Crystal	Case	Functional	Remark	Quadrupole coupling C_Q of ¹⁷O [MHz]
non-crystalline In–Ga–Zn oxide with [In]:[Ga]:[Zn] = 1:2:1	O atom (bonded to 2 In and 1 Ga; 3.99 Å from the defect) at an O vacancy (charge +2; the missing O was bonded to 1 In and 2 Ga; nearest metals Ga at 2.0 Å, In at 2.4 Å, Ga at 2.6 Å, Zn at 2.6 Å and In at 3.2 Å)	HSE06 on r2SCAN geometries	such values missed their lab check; a learned potential made the glass; includes a lasting rearrangement of the glass	5.90